Simulation summary

HSE06 at r2SCAN's lattice predicts that beryllium substituting for silicon in quartz (SiO₂) (space group P3₂21, trigonal) (charge state -2, C2 symmetry) has a mean distance from Be to 4 O neighbours (for the defect's Be) of 1.623 Å.